Calculated properties

crystal  system  theory  remark  base-10 logarithm of the forward reaction rate constant (s⁻¹) from the adsorbed complex at 100 °C  base-10 logarithm of the forward reaction rate constant (s⁻¹) from the adsorbed complex at 200 °C  base-10 logarithm of the forward reaction rate constant (s⁻¹) from the adsorbed complex at 300 °C  base-10 logarithm of the forward reaction rate constant (s⁻¹) from the adsorbed complex at 400 °C
(101) surface of α-cristobalite SiO2 with 4.9 Q³ silanols per nm²  reaction O-InMe2* + MeOH → O-InMe(OMe)* + CH4 (co-reactant's ligand exchange; following O-H* + InMe3 → O-InMe2* + CH4; the grafted In is bonded to one O and one OH of the surface), 1.63 nm² surface cell  transition-state theory on HSE06-D3(BJ)//r²SCAN+rVV10 with a ωB97M-V cluster correction  r2SCAN+rVV10 missed its lab check on barriers  -3.4  -0.1  2.1  3.6